Relaxed structures from a DFT study of interstitial C near the interface of SiO2 on the polar faces of 4H-SiC (model 3)

They can include metastable forms and reference structures, such as a clean host or a free molecule. Learned potentials proposed many of the starting structures, and made any amorphous part.

A periodic cell (C92H8O62Si119, net moment 2 μB), relaxed in r2SCAN:
281
Lattice="11.0972 0 0 -0.4268 11.089 0 -0.2774 0.1456 26.3739" pbc="T T T"
C 4.12 4.501 0.596
C 3.269 7.489 0.579
C 0.034 0.057 0.739
C 8.027 0.793 0.664
C 5.025 1.529 0.689
C 1.955 2.188 0.743
C 10.125 3.016 0.719
C 7.131 3.77 0.667
C 1.15 5.225 0.735
C 6.308 6.713 0.75
C 5.504 9.649 0.667
C 9.293 5.971 0.784
C 0.329 8.177 0.781
C 8.505 8.989 0.812
C 2.412 10.414 0.833
Si 3.712 2.756 1.225
Si 9.767 1.267 1.264
Si 6.733 2.032 1.3
Si 0.722 3.501 1.325
Si 8.844 4.246 1.311
Si 5.846 4.986 1.295
Si 2.862 5.743 1.256
Si 8.025 7.208 1.333
Si 5.008 7.945 1.29
Si 4.186 10.888 1.273
Si -0.109 6.46 1.357
Si 2.025 8.661 1.364
Si 10.225 9.45 1.396
Si 7.169 10.189 1.361
Si 1.621 0.548 1.611
C 9.725 1.278 3.191
C 6.723 2.025 3.19
C 3.72 2.763 3.156
C 0.743 3.5 3.22
C 8.85 4.239 3.207
C 5.855 4.983 3.186
C 2.882 5.732 3.17
C -0.101 6.461 3.242
C 8.012 7.219 3.22
C 5.006 7.943 3.19
C 7.161 10.166 3.234
C 4.166 10.89 3.19
C 2.037 8.667 3.252
C 10.173 9.427 3.274
C 1.611 0.545 3.401
Si 6.297 0.301 3.842
Si 8.435 2.511 3.829
Si 5.433 3.258 3.812
Si 2.456 4.002 3.82
Si 7.572 5.477 3.829
Si 4.581 6.217 3.824
Si 6.72 8.434 3.841
Si 3.342 1.05 3.877
Si 0.307 1.794 3.897
Si 10.56 4.738 3.851
Si 1.608 6.944 3.863
Si 9.722 7.697 3.87
Si 3.74 9.17 3.853
Si 0.765 9.886 3.933
Si 8.876 10.655 3.864
C 6.299 0.297 5.737
C 8.433 2.513 5.729
C 5.44 3.257 5.715
C 2.46 3.999 5.726
C 10.566 4.74 5.746
C 7.574 5.476 5.728
C 4.586 6.216 5.725
C 6.719 8.429 5.738
C 3.328 1.046 5.765
C 0.316 1.786 5.777
C 1.61 6.949 5.757
C 9.715 7.693 5.762
C 3.74 9.173 5.751
C 0.76 9.898 5.805
C 8.866 10.648 5.757
Si 6.722 2.025 6.349
Si 5.865 4.983 6.349
Si 1.609 0.55 6.391
Si 9.708 1.285 6.379
Si 3.741 2.774 6.368
Si 0.752 3.514 6.374
Si 8.858 4.244 6.354
Si 2.887 5.719 6.371
Si -0.098 6.464 6.381
Si 8.004 7.2 6.366
Si 5.013 7.935 6.37
Si 2.04 8.668 6.402
Si 10.141 9.413 6.4
Si 7.154 10.152 6.367
Si 4.171 10.895 6.38
C 6.719 2.023 8.235
C 8.864 4.247 8.238
C 5.864 4.982 8.239
C 1.604 0.547 8.28
C 9.71 1.28 8.258
C 3.734 2.771 8.255
C 0.755 3.514 8.26
C 2.885 5.721 8.264
C -0.092 6.473 8.272
C 8.009 7.202 8.254
C 5.011 7.929 8.262
C 2.037 8.672 8.291
C 10.143 9.416 8.288
C 7.154 10.145 8.256
C 4.164 10.891 8.264
Si 10.988 0.053 8.912
Si 7.999 0.787 8.87
Si 5.009 1.535 8.88
Si 2.029 2.277 8.895
Si 10.14 3.006 8.871
Si 7.152 3.752 8.853
Si 4.158 4.491 8.897
Si 1.182 5.237 8.904
Si 9.298 5.976 8.879
Si 6.304 6.703 8.88
Si 3.306 7.436 8.922
Si 0.33 8.196 8.934
Si 8.441 8.92 8.91
Si 5.444 9.654 8.886
Si 2.459 10.399 8.911
C 7.159 3.754 10.727
C 7.989 0.779 10.751
C 5.001 1.534 10.771
C 2.02 2.277 10.785
C 10.137 2.997 10.751
C 4.154 4.489 10.8
C 1.178 5.24 10.803
C 9.316 5.982 10.764
C 6.312 6.7 10.768
C 3.298 7.43 10.834
C 8.453 8.916 10.818
C 5.442 9.644 10.772
C 2.458 10.402 10.808
C 10.555 11.146 10.816
C 0.338 8.212 10.852
Si 6.718 2.037 11.345
Si 8.875 4.25 11.334
Si 1.6 0.552 11.418
Si 9.674 1.283 11.401
Si 3.722 2.764 11.424
Si 0.734 3.512 11.392
Si 5.882 4.97 11.375
Si -0.083 6.482 11.447
Si 8.026 7.175 11.416
Si 5.02 7.914 11.399
Si 7.15 10.142 11.39
Si 4.174 10.887 11.397
Si 2.872 5.699 11.48
Si 2.05 8.693 11.495
Si 10.149 9.437 11.5
C 6.719 2.035 13.197
C 8.898 4.264 13.17
C 5.886 4.959 13.235
C 1.595 0.572 13.301
C 9.638 1.277 13.308
C 3.696 2.749 13.332
C 0.701 3.517 13.267
C -0.057 6.5 13.35
C 8.038 7.154 13.318
C 5.029 7.879 13.273
C 7.136 10.122 13.266
C 4.193 10.882 13.282
C 2.867 5.672 13.445
C 2.085 8.716 13.44
C 10.159 9.462 13.465
Si 6.319 0.335 13.814
Si 0.249 1.79 13.818
Si 8.389 2.591 13.844
Si 6.741 8.366 13.839
Si 3.334 1.01 13.889
Si 5.437 3.243 13.878
Si 10.545 4.779 13.881
Si 7.599 5.388 13.899
Si 4.631 6.143 13.903
Si 2.367 3.904 14.018
Si 1.643 6.989 14.044
Si 9.725 7.693 13.991
Si 3.859 9.159 13.978
Si 8.785 10.655 13.989
Si 0.805 9.987 14.064
O 6.436 0.503 15.432
O 0.086 1.859 15.429
O 3.405 0.858 15.516
C 8.005 3.328 15.52
O 10.454 4.933 15.516
O 4.816 5.996 15.518
H 9.692 7.645 15.473
O 6.714 8.237 15.465
C 7.636 4.59 15.642
O 4.24 9.137 15.612
O 8.476 10.689 15.624
O 2.063 3.606 15.653
O 1.712 7.154 15.692
O 1.018 10.239 15.709
Si 1.006 2.637 16.502
Si 5.57 8.737 16.505
Si 7.134 11.084 16.475
Si 2.403 0.17 16.586
H 7.294 5.031 16.569
Si 10.564 4.892 17.122
Si 4.697 6.071 17.114
O 1.691 1.438 17.327
Si 1.849 6.765 17.26
O 6.346 9.917 17.301
O 7.943 1.155 17.505
O -0.008 3.407 17.499
O 3.172 5.909 17.542
O 5.236 7.544 17.542
O 0.638 5.831 17.65
O 5.487 4.877 17.836
O 2.739 10.548 17.807
O 9.347 5.514 18.006
O 1.808 7.914 18.396
Si 7.609 1.668 18.974
O 7.038 3.179 18.998
Si 5.729 4.098 19.227
Si 9.635 6.278 19.44
O 10.505 7.666 19.439
Si 2.591 10.54 19.422
O 6.531 0.69 19.707
O 4.475 3.17 19.652
Si 0.907 8.245 19.717
O 8.998 1.631 19.806
O 1.16 9.855 19.843
O 3.838 9.617 19.918
O 8.175 6.676 19.99
O 3.076 0.942 20.067
O 6 5.205 20.372
O 10.408 5.173 20.359
O 5.883 7.868 20.504
Si 3.853 2.176 20.78
Si 6.782 6.557 20.788
Si 4.783 8.932 21.039
O 1.371 7.633 21.157
Si 6.282 0.599 21.319
Si 9.049 1.705 21.412
O 5.026 1.536 21.699
O 2.922 3.044 21.769
Si 10.353 4.502 21.828
O 5.588 10.153 21.759
O 9.399 3.204 21.861
O 10.132 0.674 22.013
O 7.606 1.232 22.006
O 3.823 8.123 22.047
O 2.79 5.698 22.088
Si 2.472 7.277 22.291
O 0.692 4.137 22.442
O 7.13 6.414 22.368
Si 2.293 4.254 22.627
O 9.662 5.584 22.788
O 8.736 9.643 23.252
Si 8.267 6.011 23.433
Si 9.502 11.061 23.446
O 2.015 7.6 23.851
O -0.125 11.013 24.112
O 2.701 4.196 24.21
O 8.67 7.287 24.322
Si 8.055 8.749 24.419
O 9.034 0.836 24.47
O 7.769 4.917 24.486
O 6.449 8.622 24.516
O 5.279 4.137 24.6
O 7.144 2.435 24.658
O 3.957 9.119 24.679
O 5.96 11.109 24.659
O 4.079 6.412 24.751
Si 3.166 7.737 25.042
Si 3.917 4.829 25.103
Si 7.593 0.997 25.186
Si 6.759 3.884 25.187
Si 5.383 9.68 25.185
Si 0.822 0.393 25.558
O 1.362 1.968 25.695
O 8.534 9.451 25.787
O 1.746 10.549 25.782
H 4.755 1.657 25.964
H 9.881 3.185 25.994
H 0.82 5.364 26.009
H 6.049 6.857 26.028
H 9.052 6.131 26.069
H 0.051 8.334 26.057

A periodic cell (C92H8O62Si119, charge -1, net moment 1 μB), relaxed in r2SCAN:
281
Lattice="11.0972 0 0 -0.4268 11.089 0 -0.2774 0.1456 26.3739" pbc="T T T"
C 4.126 4.511 0.58
C 3.265 7.499 0.575
C 0.032 0.065 0.736
C 8.022 0.801 0.671
C 5.025 1.54 0.68
C 1.953 2.196 0.731
C 10.123 3.024 0.713
C 7.138 3.783 0.666
C 1.15 5.232 0.723
C 6.308 6.724 0.74
C 5.502 9.659 0.666
C 9.294 5.978 0.785
C 0.325 8.185 0.773
C 8.498 9.002 0.811
C 2.411 10.423 0.83
Si 3.711 2.767 1.211
Si 2.862 5.751 1.244
Si 9.764 1.275 1.262
Si 6.732 2.045 1.296
Si 0.72 3.509 1.317
Si 8.847 4.255 1.315
Si 5.848 4.996 1.288
Si 8.024 7.217 1.325
Si 5.005 7.953 1.284
Si 4.183 10.899 1.269
Si -0.108 6.468 1.353
Si 2.021 8.669 1.36
Si 10.221 9.458 1.391
Si 7.163 10.198 1.366
Si 1.62 0.557 1.605
C 3.714 2.773 3.142
C 9.722 1.286 3.183
C 6.718 2.034 3.183
C 0.739 3.509 3.209
C 8.848 4.246 3.204
C 5.852 4.991 3.176
C 2.878 5.738 3.157
C -0.103 6.467 3.235
C 8.009 7.226 3.211
C 5.002 7.949 3.18
C 2.031 8.673 3.243
C 7.155 10.173 3.232
C 4.161 10.899 3.181
C 10.169 9.433 3.265
C 1.607 0.554 3.392
Si 6.291 0.31 3.835
Si 8.43 2.518 3.824
Si 5.427 3.267 3.804
Si 2.45 4.01 3.811
Si 10.558 4.745 3.848
Si 7.568 5.484 3.824
Si 4.575 6.223 3.816
Si 6.715 8.439 3.835
Si 3.735 9.176 3.844
Si 3.337 1.06 3.867
Si 0.303 1.803 3.89
Si 1.603 6.95 3.858
Si 9.718 7.702 3.864
Si 0.761 9.894 3.926
Si 8.872 10.662 3.857
C 6.291 0.304 5.721
C 3.322 1.054 5.749
C 8.427 2.518 5.718
C 5.431 3.264 5.701
C 2.45 4.006 5.715
C 10.561 4.744 5.74
C 7.567 5.479 5.718
C 4.577 6.219 5.712
C 1.601 6.952 5.749
C 6.713 8.43 5.725
C 3.732 9.176 5.736
C 8.863 10.655 5.744
C 0.312 1.795 5.765
C 9.71 7.697 5.752
C 0.756 9.906 5.793
Si 6.712 2.032 6.337
Si 8.851 4.247 6.349
Si 5.856 4.988 6.342
Si 7.147 10.155 6.348
Si 1.604 0.559 6.383
Si 9.705 1.293 6.369
Si 3.731 2.782 6.358
Si 0.746 3.52 6.376
Si 2.879 5.723 6.368
Si -0.107 6.466 6.383
Si 7.999 7.2 6.361
Si 5.006 7.937 6.358
Si 2.033 8.671 6.394
Si 10.139 9.419 6.389
Si 4.162 10.899 6.364
C 9.708 1.289 8.239
C 6.707 2.029 8.214
C 3.72 2.78 8.237
C 8.855 4.249 8.228
C 5.853 4.985 8.227
C 8.004 7.197 8.243
C 5 7.929 8.241
C 7.145 10.145 8.223
C 4.15 10.892 8.237
C 1.597 0.557 8.266
C 0.745 3.518 8.262
C 2.875 5.723 8.258
C -0.105 6.471 8.273
C 2.025 8.67 8.276
C 10.142 9.419 8.265
Si 7.995 0.789 8.835
Si 7.145 3.76 8.845
Si 10.982 0.057 8.899
Si 4.989 1.537 8.853
Si 2.024 2.284 8.903
Si 10.127 3.015 8.878
Si 4.149 4.493 8.896
Si 1.173 5.24 8.912
Si 9.286 5.966 8.894
Si 6.293 6.707 8.87
Si 3.296 7.438 8.916
Si 0.318 8.193 8.932
Si 8.439 8.922 8.88
Si 5.433 9.655 8.858
Si 2.442 10.399 8.892
C 7.987 0.779 10.69
C 4.971 1.53 10.723
C 7.144 3.759 10.713
C 6.301 6.705 10.749
C 5.429 9.646 10.729
C 10.977 0.059 10.79
C 2.019 2.288 10.8
C 10.12 3.009 10.761
C 4.144 4.492 10.795
C 1.169 5.242 10.808
C 9.296 5.959 10.79
C 3.287 7.431 10.822
C 0.321 8.2 10.846
C 8.455 8.918 10.761
C 2.429 10.396 10.774
Si 6.699 2.019 11.268
Si 7.152 10.142 11.324
Si 4.144 10.88 11.349
Si 1.588 0.553 11.411
Si 9.663 1.283 11.377
Si 3.733 2.771 11.447
Si 0.72 3.519 11.409
Si 8.837 4.23 11.405
Si 5.874 4.978 11.373
Si 8.014 7.194 11.39
Si 5.012 7.923 11.387
Si 2.865 5.704 11.487
Si -0.103 6.471 11.466
Si 2.033 8.69 11.486
Si 10.138 9.44 11.482
C 6.678 1.997 13.064
C 9.633 1.275 13.248
C 5.871 4.971 13.226
C 7.146 10.127 13.158
C 4.144 10.864 13.203
C 1.588 0.581 13.29
C 0.686 3.524 13.283
C 8.827 4.215 13.298
C 8.029 7.208 13.26
C 5.022 7.894 13.252
C 3.745 2.769 13.391
C -0.089 6.48 13.374
C 2.062 8.71 13.421
C 10.149 9.468 13.439
C 2.861 5.679 13.451
Si 6.284 0.285 13.695
Si 0.223 1.788 13.805
Si 6.736 8.421 13.809
Si 3.341 1.01 13.873
Si 8.296 2.467 13.885
Si 5.55 3.239 13.902
Si 10.497 4.756 13.935
Si 7.56 5.481 13.881
Si 4.633 6.167 13.908
Si 8.765 10.675 13.948
Si 2.368 3.907 14.032
Si 1.623 6.987 14.041
Si 9.7 7.71 13.978
Si 3.842 9.165 13.967
Si 0.792 9.989 14.044
O 6.298 0.165 15.288
O 0.058 1.866 15.416
O 6.729 8.394 15.426
O 3.402 0.845 15.498
O 4.849 6.048 15.514
H 9.64 7.661 15.457
O 8.466 10.812 15.543
C 7.481 2.245 15.593
C 6.283 2.896 15.612
O 10.326 4.884 15.57
O 4.194 9.152 15.589
O 2.041 3.608 15.665
O 1.693 7.156 15.684
O 1.013 10.227 15.69
Si 7.596 0.394 16.381
Si 0.987 2.617 16.499
H 5.607 2.761 16.458
Si 5.625 8.999 16.47
Si 2.404 0.149 16.564
Si 4.805 6.254 17.109
Si 10.588 4.88 17.16
Si 1.886 6.783 17.249
O 1.683 1.413 17.304
O 6.354 10.191 17.268
O -0.006 3.384 17.521
O 5.321 7.739 17.488
O 0.727 5.773 17.628
O 3.275 6.056 17.551
O 8.307 0.957 17.77
O 2.744 10.54 17.792
O 5.592 5.068 17.864
O 9.398 5.53 18.051
O 1.772 7.945 18.369
O 7.06 3.174 18.838
Si 7.739 1.707 19.024
Si 5.813 4.143 19.161
Si 2.629 10.561 19.406
Si 9.649 6.289 19.481
O 10.531 7.664 19.481
O 4.544 3.214 19.591
Si 0.927 8.269 19.717
O 6.632 0.774 19.785
O 3.88 9.646 19.912
O 1.206 9.875 19.866
O 3.132 0.979 20.017
O 9.027 1.925 19.985
O 8.199 6.727 20.021
O 6.108 5.157 20.401
O 10.372 5.157 20.417
O 5.879 7.847 20.559
Si 3.907 2.225 20.717
Si 6.812 6.551 20.813
Si 4.814 8.97 21.046
O 1.404 7.64 21.148
Si 6.316 0.656 21.361
Si 9.038 1.83 21.57
O 5.035 1.583 21.695
O 2.955 3.103 21.688
O 5.619 10.194 21.768
Si 10.385 4.564 21.917
O 10.121 0.737 22.066
O 7.601 1.293 22.126
O 9.418 3.287 22.142
O 2.865 5.745 22.09
O 3.828 8.205 22.071
Si 2.503 7.316 22.287
O 7.175 6.409 22.396
O 0.753 4.203 22.455
Si 2.358 4.292 22.591
O 9.757 5.715 22.849
O 8.719 9.658 23.256
Si 8.317 6.037 23.464
Si 9.493 11.071 23.465
O 2.015 7.616 23.847
O -0.131 10.99 24.122
O 2.772 4.192 24.174
O 8.638 7.311 24.389
Si 8.028 8.774 24.425
O 9.041 0.841 24.508
O 7.864 4.892 24.488
O 6.422 8.641 24.503
O 5.34 4.22 24.588
O 7.133 2.442 24.675
O 3.936 9.15 24.691
O 5.95 11.127 24.665
O 4.083 6.444 24.751
Si 3.158 7.759 25.041
Si 3.951 4.856 25.087
Si 7.588 1.005 25.197
Si 6.801 3.908 25.186
Si 5.368 9.7 25.185
Si 0.819 0.397 25.556
O 1.354 1.975 25.684
O 8.497 9.493 25.788
O 1.745 10.559 25.78
H 4.758 1.666 25.955
H 9.874 3.195 25.988
H 0.816 5.373 25.998
H 6.047 6.87 26.019
H 0.047 8.34 26.048
H 9.056 6.132 26.072

A periodic cell (C92H8O62Si119, charge +2), relaxed in r2SCAN:
281
Lattice="11.0972 0 0 -0.4268 11.089 0 -0.2774 0.1456 26.3739" pbc="T T T"
C 4.128 4.501 0.597
C 3.276 7.488 0.581
C 0.042 0.057 0.736
C 8.033 0.792 0.66
C 5.032 1.529 0.686
C 1.962 2.188 0.739
C 10.131 3.016 0.716
C 7.137 3.768 0.666
C 1.157 5.225 0.733
C 6.314 6.713 0.749
C 5.51 9.649 0.664
C 9.3 5.969 0.786
C 0.335 8.176 0.779
C 8.511 8.989 0.811
C 2.418 10.414 0.831
Si 3.719 2.757 1.215
Si 2.869 5.743 1.248
Si 9.774 1.266 1.253
Si 6.74 2.031 1.29
Si 0.729 3.502 1.316
Si 8.85 4.245 1.303
Si 5.852 4.985 1.287
Si 8.031 7.208 1.324
Si 5.014 7.945 1.283
Si 4.192 10.888 1.263
Si -0.102 6.46 1.35
Si 2.031 8.661 1.357
Si 10.231 9.451 1.387
Si 7.173 10.189 1.353
Si 1.627 0.548 1.604
C 9.732 1.279 3.189
C 6.729 2.025 3.189
C 3.725 2.764 3.155
C 0.749 3.502 3.219
C 8.857 4.239 3.207
C 5.862 4.984 3.186
C 2.887 5.732 3.17
C -0.094 6.462 3.242
C 8.019 7.219 3.219
C 5.012 7.944 3.189
C 7.167 10.166 3.233
C 4.171 10.891 3.188
C 2.042 8.668 3.252
C 10.179 9.428 3.273
C 1.617 0.547 3.4
Si 6.303 0.302 3.828
Si 8.441 2.511 3.816
Si 5.439 3.259 3.799
Si 2.461 4.003 3.809
Si 10.567 4.738 3.84
Si 7.579 5.478 3.817
Si 4.586 6.218 3.813
Si 6.726 8.434 3.829
Si 3.746 9.172 3.841
Si 3.348 1.051 3.865
Si 0.313 1.796 3.885
Si 1.613 6.946 3.853
Si 9.728 7.698 3.858
Si 0.771 9.888 3.923
Si 8.882 10.656 3.851
C 6.304 0.298 5.734
C 8.439 2.514 5.729
C 5.445 3.259 5.713
C 2.465 4.001 5.727
C 10.574 4.741 5.748
C 7.58 5.477 5.728
C 4.59 6.218 5.723
C 6.725 8.429 5.736
C 3.744 9.175 5.749
C 3.334 1.048 5.763
C 0.324 1.79 5.777
C 1.615 6.951 5.758
C 9.723 7.695 5.761
C 0.766 9.902 5.806
C 8.873 10.65 5.756
Si 6.726 2.025 6.329
Si 8.865 4.245 6.335
Si 5.868 4.985 6.329
Si 8.012 7.201 6.348
Si 7.159 10.152 6.346
Si 1.617 0.554 6.378
Si 9.717 1.287 6.362
Si 3.745 2.776 6.352
Si 0.76 3.516 6.364
Si 2.891 5.721 6.358
Si -0.092 6.466 6.369
Si 5.017 7.938 6.351
Si 2.045 8.671 6.39
Si 10.149 9.416 6.384
Si 4.176 10.896 6.364
C 6.723 2.023 8.232
C 8.871 4.249 8.239
C 5.866 4.986 8.236
C 7.159 10.144 8.248
C 1.613 0.555 8.284
C 9.721 1.283 8.258
C 3.738 2.775 8.254
C 0.762 3.516 8.271
C 2.888 5.724 8.266
C -0.087 6.474 8.278
C 8.018 7.203 8.254
C 5.013 7.934 8.256
C 2.04 8.675 8.293
C 10.153 9.419 8.287
C 4.168 10.893 8.261
Si 8.008 0.783 8.838
Si 7.156 3.755 8.819
Si 6.306 6.713 8.849
Si 11.002 0.053 8.893
Si 5.008 1.536 8.856
Si 2.039 2.282 8.896
Si 10.149 3.011 8.854
Si 4.157 4.493 8.875
Si 1.187 5.241 8.9
Si 9.306 5.976 8.862
Si 3.309 7.44 8.908
Si 0.335 8.196 8.927
Si 8.45 8.926 8.883
Si 5.448 9.657 8.868
Si 2.463 10.401 8.899
C 8.002 0.775 10.73
C 7.157 3.757 10.714
C 6.316 6.714 10.749
C 4.997 1.535 10.765
C 2.035 2.289 10.814
C 10.144 3.002 10.767
C 4.148 4.492 10.799
C 1.181 5.245 10.815
C 9.32 5.979 10.784
C 3.3 7.434 10.831
C 8.465 8.929 10.809
C 5.447 9.649 10.766
C 2.461 10.406 10.805
C -0.522 11.144 10.815
C 0.339 8.207 10.863
Si 9.695 1.268 11.345
Si 6.72 2.018 11.266
Si 8.87 4.247 11.287
Si 5.868 4.99 11.3
Si 1.617 0.557 11.423
Si 3.739 2.773 11.438
Si 0.747 3.526 11.406
Si 8.028 7.201 11.352
Si 5.016 7.923 11.386
Si 7.152 10.141 11.37
Si 4.173 10.885 11.384
Si 2.873 5.713 11.48
Si -0.072 6.481 11.464
Si 2.054 8.699 11.486
Si 10.162 9.437 11.497
C 6.718 2.011 13.139
C 5.866 4.98 13.191
C 1.612 0.588 13.313
C 9.666 1.261 13.292
C 0.7 3.53 13.291
C 8.86 4.248 13.255
C 8.045 7.188 13.301
C 5.027 7.885 13.267
C 7.146 10.122 13.253
C 4.195 10.887 13.272
C 3.757 2.773 13.409
C -0.062 6.488 13.393
C 2.084 8.727 13.427
C 2.868 5.683 13.454
C 10.165 9.467 13.471
Si 8.394 2.515 13.578
Si 7.556 5.469 13.586
Si 6.318 0.305 13.8
Si 0.277 1.799 13.837
Si 5.516 3.259 13.841
Si 6.719 8.388 13.841
Si 3.354 1.011 13.919
Si 10.546 4.775 13.944
Si 4.614 6.17 13.922
Si 2.378 3.925 14.05
Si 9.744 7.707 14.013
Si 3.852 9.168 13.973
Si 8.785 10.638 14.001
Si 1.657 7.011 14.058
Si 0.818 9.996 14.074
O 6.454 0.532 15.402
O 0.065 1.879 15.439
O 3.423 0.844 15.538
C 6.336 3.442 15.472
O 4.858 5.959 15.52
H 9.65 7.655 15.489
O 6.714 8.249 15.459
O 10.204 4.833 15.551
O 4.246 9.162 15.594
O 8.474 10.714 15.624
O 2.047 3.619 15.668
O 1.762 7.225 15.685
O 1.022 10.244 15.71
C 7.256 3.758 16.202
Si 1.006 2.632 16.526
Si 5.563 8.756 16.504
Si 7.13 11.113 16.482
Si 2.412 0.155 16.611
H 7.932 4.065 16.968
Si 10.534 4.884 17.146
Si 4.701 6.073 17.134
O 1.693 1.429 17.326
Si 1.858 6.788 17.251
O 6.339 9.942 17.285
O 7.918 1.205 17.493
O 0.01 3.42 17.52
O 0.593 5.886 17.505
O 3.159 5.886 17.489
O 5.201 7.567 17.522
O 2.732 10.521 17.822
O 5.49 4.939 17.928
O 9.32 5.466 18.042
O 1.814 7.876 18.43
Si 7.586 1.66 19.001
O 7.008 3.172 19.031
Si 5.704 4.1 19.299
O 10.497 7.627 19.431
Si 2.576 10.519 19.448
Si 9.614 6.251 19.485
O 6.519 0.66 19.703
O 4.444 3.164 19.666
Si 0.89 8.222 19.742
O 8.986 1.624 19.803
O 1.139 9.833 19.839
O 3.824 9.599 19.931
O 8.152 6.641 20.016
O 3.054 0.93 20.065
O 10.417 5.142 20.363
O 5.992 5.17 20.467
O 5.858 7.838 20.501
Si 3.828 2.158 20.797
Si 6.764 6.544 20.838
Si 4.768 8.908 21.053
O 1.344 7.619 21.179
Si 6.27 0.572 21.324
Si 9.042 1.692 21.416
O 5.013 1.51 21.692
O 2.903 3.022 21.787
Si 10.346 4.483 21.845
O 5.582 10.127 21.763
O 9.38 3.193 21.863
O 10.129 0.662 22.003
O 7.594 1.215 21.996
O 2.763 5.679 22.095
O 3.804 8.101 22.054
Si 2.453 7.257 22.31
O 7.124 6.452 22.412
O 0.676 4.113 22.471
Si 2.278 4.235 22.647
O 9.651 5.592 22.769
O 8.746 9.633 23.253
Si 9.509 11.053 23.442
Si 8.275 6.019 23.454
O 2.005 7.59 23.868
O -0.117 11.014 24.105
O 2.703 4.186 24.224
O 8.692 7.285 24.349
Si 8.067 8.745 24.424
O 9.039 0.834 24.46
O 7.79 4.909 24.494
O 6.461 8.614 24.523
O 5.288 4.143 24.597
O 7.143 2.43 24.655
O 4.081 6.41 24.75
O 3.963 9.113 24.676
O 5.965 11.103 24.653
Si 3.17 7.735 25.042
Si 3.924 4.828 25.1
Si 7.598 0.992 25.176
Si 6.766 3.881 25.182
Si 5.39 9.674 25.178
Si 0.831 0.393 25.549
O 1.369 1.968 25.695
O 8.541 9.461 25.79
O 1.752 10.547 25.781
H 4.761 1.657 25.961
H 9.887 3.187 25.991
H 0.827 5.366 26.007
H 6.054 6.857 26.027
H 9.06 6.13 26.071
H 0.057 8.332 26.055
